crystal & system & functional & remark & net Ir deposition per ALD cycle at 300 °C [atoms/nm²] \\
\hline
Ir(C$_{2}$H$_{4}$)$_{2}$(acac)/O$_{2}$ thermal ALD process for Ir on Ir(111) & doses: 10 Pa for 2 s then 100 Pa for 10 s, with 5 s purges, acac: acetylacetonate & a mean-field microkinetic model on optB88-vdW//rev-vdW-DF2 (worse than guessing on published processes) & this model missed its lab check; the model has no sink for the precursor's carbon, so any that stays limits growth; self-limited growth & 3.7 \\